rev-vdW-DF2//r²SCAN+rVV10 gives the reaction H2O → OH* + H* (dissociative adsorption) on O(2×1)/Mo(110) (θ = 0.50 ML, threefold hollow) (surface supercell of 1.12 nm²) (remark: r2SCAN+rVV10 missed its lab check on barriers) an activation barrier (from the adsorbed state) of 0.35 eV, a transition-state energy (relative to the separated reactants) of -0.32 eV and a reverse barrier of 0.49 eV.
rev-vdW-DF2//r²SCAN+rVV10 predicts that the etch step CH2F2(g) → CH2F (on 1 O) + F (on 2 Zn) (CH2F2 breaking its C-F bond) on InGaZnO4 (amorphous, clean surface) (in-plane cell area of 1.16 nm²) (remark: not checked against measurements; one patch of a glass that a learned potential made) has an activation barrier (from the adsorbed state) of 1.33 eV, a transition-state energy (relative to the separated reactants) of 0.66 eV and a reverse barrier of 2.14 eV.
HSE06-D3(BJ)//r²SCAN+rVV10 gives the reaction O-Hf(NEtMe)3* → O-HfH(NEtMe)2* + MeN=CHMe (β-hydride elimination; following O-H* + Hf(NEtMe)4 → O-Hf(NEtMe)3* + HNEtMe; the grafted Hf is bonded to two O of the surface) on hydroxylated monoclinic HfO2(-111), with 2.3 terminal OH and 2.3 bridging OH per nm² (1.31 nm² cell) (remark: not checked against measurements) an activation barrier of 2.13 eV, a reverse barrier (from the adsorbed products) of 0.34 eV and an overall barrier (largest rise from any state to a later one, desorption included) of 2.25 eV.
HSE06-D3(BJ)//r²SCAN+rVV10 gives the reaction Ru(C6H6)(chd) → Ru(C6H6)* + chd (Ru(C6H6)(chd) = (benzene)(1,3-cyclohexadiene)ruthenium) on Cu native-oxide surrogate, Cu2O(100) with 5.6 bridging OH per square nanometer (supercell area of 1.43 nm²) (remark: r2SCAN+rVV10 missed its lab check on barriers; a lower path may exist; from a constrained structure, not a true saddle) an activation barrier (from the adsorbed state) of 2.79 eV and a transition-state energy (relative to the separated reactants) of 1.72 eV.
optB88-vdW//r²SCAN+rVV10 predicts that the reaction MoCl5 → MoCl5* (between the inhibitors) at a full inhibitor layer of acetic acid (bound by AcOH → C2H3O2* + ½ H2; 6.8 per nm²), less one molecule per cell, on clean (0001) surface of cobalt (supercell area of 1.47 nm²) (remark: not checked against measurements; the adsorbed precursor is ionized, so this holds only at about one per cell; the inhibitors move aside, over an unknown barrier; the top may be a constrained point on the way into the layer) has an activation barrier (from the adsorbed state) of 0.18 eV.
HSE06-D3(BJ)//r²SCAN+rVV10 gives the etch step (*NH)(*O)2SiF + CH3F(g) → (*O)2SiF2···*NH(CH3) (CH3F adding across the Si-N back bond; NH in place of one of the site's O neighbours) on hydroxylated α-cristobalite SiO2(101) with 4.9 single silanols per nm² (cell area 1.63 nm²) (remark: r2SCAN+rVV10 missed its lab check on barriers) an activation barrier (from the adsorbed state) of 2.83 eV, a transition-state energy (relative to the separated reactants) of 2.52 eV and a reverse barrier of 2.94 eV.
RPBE//r²SCAN+rVV10 gives the etch step *PtF4 + *F → PtF5(g) (the Pt is an adatom, and takes F from the terrace) on Pt(111) bearing 8.4 terrace F per nm² (cell area 1.07 nm²) (remark: not checked against measurements; a higher saddle may lie on the way; its electronic state is in doubt) an activation barrier of 0.33 eV and a reverse barrier (from the adsorbed products) of 0.41 eV.
r²SCAN+rVV10 predicts that the reaction NH3(g) → NH2* + H* (dissociative adsorption) at neighbouring atoms of two dimers in one row (bare Si and bare Si) on clean Si(001)-2×1 (2.36 nm² cell) (remark: this method missed its lab check on barriers; the path was followed in a higher electronic state) has an activation barrier (from the adsorbed state) of 1.04 eV, a transition-state energy (relative to the separated reactants) of -0.61 eV and a reverse barrier of 1.60 eV.